r2SCAN+rVV10 gives CsPrGeI6 (space group P312) a VB1–VB2 splitting of 0.49 eV. r2SCAN+rVV10 predicts that Cs3Pb2CdBr9 (space group P-3m1) has a VB1–VB2 splitting of 0.60 eV. r2SCAN predicts that Hg3O(AsO4) (space group P21/c) has a VB1–VB2 splitting of 0.00 eV. r2SCAN gives La2Bi2Ti3O12 (space group I4/mmm) a VB1–VB2 splitting of 0.00 eV. r2SCAN gives SrBiBS4 (space group P2_1/m, #11) a VB1–VB2 splitting of 0.18 eV. r2SCAN+rVV10 gives selenium disulphide (SeS2) (space group C2, #5) a VB1–VB2 splitting of 0.95 eV. r2SCAN+rVV10 predicts that C28H28Cl2Sn2 (space group P-1) has a VB1–VB2 splitting of 0.01 eV. r2SCAN+rVV10 gives C10H8N2O4S (space group P-1) a VB1–VB2 splitting of 0.00 eV. r2SCAN gives HfTiCo2Sb2 (space group Pm, #6) a VB1–VB2 splitting of 0.00 eV. r2SCAN+rVV10 gives C26H34N2O4 (space group P-1, #2) a VB1–VB2 splitting of 0.03 eV. r2SCAN+rVV10 predicts that C2H8AuBrN4S2 (space group C2/c, #15) has a VB1–VB2 splitting of 0.09 eV. r2SCAN+U gives CoBO3 (space group R-3c, #167) a VB1–VB2 splitting of 0.25 eV. r2SCAN gives bismuth orthoborate (BiBO3) (space group R3m, #160) a VB1–VB2 splitting of 1.09 eV. r2SCAN predicts that CsRbGeO3 (space group C2/m, #12) has a VB1–VB2 splitting of 0.00 eV. r2SCAN+rVV10 predicts that SnGe7Te8 (space group R3m, #160) has a VB1–VB2 splitting of 0.34 eV. r2SCAN predicts that SrZnS2 (space group Pnma, #62) has a VB1–VB2 splitting of 0.00 eV. r2SCAN+rVV10 gives CsNa2CuS2 (space group I4/mmm, #139) a VB1–VB2 splitting of 0.00 eV. r2SCAN+rVV10 predicts that InAlSe2 (space group P-1) has a VB1–VB2 splitting of 0.99 eV. r2SCAN predicts that CsTlTiF6 (space group P312) has a VB1–VB2 splitting of 1.28 eV. r2SCAN+rVV10 predicts that C22H18N2O4 (space group P-1, #2) has a VB1–VB2 splitting of 0.05 eV. r2SCAN+rVV10 gives BaLaBi2Se6 (space group P2_1/c, #14) a VB1–VB2 splitting of 0.00 eV. r2SCAN gives Ca10VO4(PO4)5F2 (space group Pm, #6) a VB1–VB2 splitting of 0.02 eV. r2SCAN+rVV10 predicts that magnesium telluride (MgTe) (space group R3m, #160) has a VB1–VB2 splitting of 0.00 eV. r2SCAN+rVV10 gives Rb2PmHoS4 (space group P2/m, #10) a VB1–VB2 splitting of 0.00 eV.